{"formula": "Y4Sc3", "sg": "No. 139", "xc": "PET-OMat-S (machine-learned potential)", "frequency of the lowest Γ-point optical mode (negative values denote imaginary frequencies) [cm⁻¹]": 48.35}
{"formula": "ordered Zr1.5Hf0.5AlC", "sg": "No. 164", "xc": "SevenNet-l3i5 (machine-learned potential)", "frequency of the lowest Γ-point optical mode (negative values denote imaginary frequencies) [cm⁻¹]": 33.26}
{"formula": "HfGeSi4N8", "sg": "No. 6", "xc": "MACE-MPA-0 (machine-learned potential)", "frequency of the lowest Γ-point optical mode (negative values denote imaginary frequencies) [cm⁻¹]": 72.20}
{"formula": "C3H12GaN", "sg": "No. 160", "case": "at p = 8 GPa", "xc": "r2SCAN+D3(BJ)", "frequency of the lowest Γ-point optical mode (negative values denote imaginary frequencies) [cm⁻¹]": -258.3}
{"formula": "Sr2ZrPbO6", "sg": "I4/m", "xc": "SevenNet-0 (machine-learned potential)", "frequency of the lowest Γ-point optical mode (negative values denote imaginary frequencies) [cm⁻¹]": -113.1}
{"formula": "Ti6RhPd", "sg": "No. 200", "xc": "GGA-PBEsol", "frequency of the lowest Γ-point optical mode (negative values denote imaginary frequencies) [cm⁻¹]": 120.0}
{"formula": "Zr2Ni4ZnAl", "sg": "No. 164", "xc": "HSE06", "frequency of the lowest Γ-point optical mode (negative values denote imaginary frequencies) [cm⁻¹]": 105.9}
{"formula": "U2Ta", "sg": "No. 139", "xc": "MACE-MPA-0 (machine-learned potential)", "frequency of the lowest Γ-point optical mode (negative values denote imaginary frequencies) [cm⁻¹]": -47.40}
{"formula": "Mg2Ru2O7", "sg": "No. 227", "xc": "SevenNet-0 (machine-learned potential)", "frequency of the lowest Γ-point optical mode (negative values denote imaginary frequencies) [cm⁻¹]": -139.0}
{"formula": "Ca2MgO2I2", "sg": "No. 12", "xc": "SevenNet-0 (machine-learned potential)", "frequency of the lowest Γ-point optical mode (negative values denote imaginary frequencies) [cm⁻¹]": 51.21}
{"formula": "ordered Ba0.8Sr0.2O", "sg": "No. 87", "xc": "MACE-MPA-0 (machine-learned potential)", "frequency of the lowest Γ-point optical mode (negative values denote imaginary frequencies) [cm⁻¹]": 42.42}
{"formula": "Pb6CdTe7", "sg": "I4/mmm", "xc": "GFN1-xTB (tight binding)", "frequency of the lowest Γ-point optical mode (negative values denote imaginary frequencies) [cm⁻¹]": 15.26}